Simulation summary

Formula & Symmetry & System & Theory & Result \\
\hline
AlB4Sb5 & R3m & - & PBEsol & density of states within about 0.2 eV of the Fermi level 0.134 states/eV per atom \\
Ag5NiSn2 & Pmm2 & sheared by +6.75% between the [001] and [010] axes & RPBE & density of states within about 0.2 eV of the Fermi level 0.355 states/eV per atom \\
Ta2NbMoP4 & P3m1 & - & rSCAN & density of states within about 0.2 eV of the Fermi level 0.300 states/eV per atom \\
ordered TiSi0.5Ge0.5 & C2/m & - & AM05 & density of states within about 0.2 eV of the Fermi level 0.589 states/eV per atom; mean Fermi velocity 3.763 10⁵ m/s \\
In3NAs2 & P3m1 & - & PBE & density of states within about 0.2 eV of the Fermi level 0.137 states/eV per atom \\
Re2CuAl & Pmmm & - & PBE & density of states within about 0.2 eV of the Fermi level 0.871 states/eV per atom; mean Fermi velocity 4.562 10⁵ m/s \\
NbWCN & P3m1 & - & PBE & density of states within about 0.2 eV of the Fermi level 0.247 states/eV per atom; mean Fermi velocity 3.915 10⁵ m/s \\
PbIrPAs & P3m1 & +1% biaxial strain parallel to (0001) & LAK & density of states within about 0.2 eV of the Fermi level 0.384 states/eV per atom; mean Fermi velocity 6.716 10⁵ m/s \\
PtGe & P63/mmc & - & r²SCAN & density of states within about 0.2 eV of the Fermi level 0.406 states/eV per atom; mean Fermi velocity 8.750 10⁵ m/s \\
TaWTe4 & - & sheet & RPBE & density of states within about 0.2 eV of the Fermi level 0.649 states/eV per atom \\
B3 HfN & - & -1.2% biaxial strain parallel to (001) & PW91 & density of states within about 0.2 eV of the Fermi level 0.325 states/eV per atom; mean Fermi velocity 7.340 10⁵ m/s; energy relative to the unstrained cell 4.152 meV/atom; mean in-plane stress, positive in tension -3.701 GPa \\
beta-tin Ge & I4_1/amd & - & PBE & density of states within about 0.2 eV of the Fermi level 0.411 states/eV per atom; mean Fermi velocity 13.39 10⁵ m/s; energy relative to the P63/mmc structure 210.8 meV/atom \\